Calculated properties

r2SCAN predicts that Pt5In (space group P-62m, #189) has a lattice constant a of 4.877 Å, a lattice constant c of 4.653 Å, a density of 18.88 g/cm³, a mean distance to the nearest neighbour of 2.793 Å, a shortest distance from Pt to its first shell of neighbours of 2.769 Å and a longest distance from Pt to its first shell of neighbours of 2.912 Å.
r2SCAN predicts that barium zinc oxide (BaZnO2) (space group P3_121, #152) has a lattice constant a of 5.880 Å, a lattice constant c of 6.729 Å, a density of 5.803 g/cm³ and a mean distance to the nearest neighbour of 2.105 Å. In experiments on it, a = 5.927 Å (hexagonal, distorted low-quartz type).
r2SCAN predicts that wurtzite BAs (space group P63mc) (at 16 GPa) has a lattice constant a of 3.263 Å, a lattice constant c of 5.412 Å, a density of 5.704 g/cm³, a mean distance to the nearest neighbour of 2.005 Å, a shortest distance from B to its first shell of neighbours of 2.005 Å and a longest distance from B to its first shell of neighbours of 2.021 Å. In the lab, BAs (zincblende, F-43m) at ambient pressure shows a density of 5.22 g/cm³ (300 K).
r2SCAN predicts that Pd5Ag3 (space group Cmmm, #65) (-0.8% uniaxial strain along [010]) has a lattice constant a of 7.914 Å, a lattice constant b of 8.023 Å, a lattice constant c of 3.957 Å, a density of 11.31 g/cm³, a mean distance to the nearest neighbour of 2.796 Å and a shortest distance from Ag to its first shell of neighbours of 2.794 Å.